HSE06 gives lambda-manganese(IV) oxide a band gap by HSE06 of 3.12 eV. Experiment gives MnO2 (β, P42/mnm) a band gap of 0.26 eV. HSE06 gives Ruddlesden-Popper Sr3Fe2O6 a band gap by HSE06 of 3.25 eV. HSE06 predicts that MnZrO3 (R3c) has a band gap by HSE06 of 4.59 eV. HSE06 predicts that spinel Ni2CoO4 (Fd-3m) has a band gap by HSE06 of 0.12 eV. HSE06 predicts that ScTiAsSe2 (R3m) has a band gap by HSE06 of 0.00 eV. HSE06 predicts that Mn2O3(OH) (P21) has a band gap by HSE06 of 0.00 eV. HSE06 gives SrLaCoFeO6 (R3) a band gap by HSE06 of 0.91 eV. HSE06 gives Sr2Mn2FeCuP4 (Pccm) a band gap by HSE06 of 0.39 eV.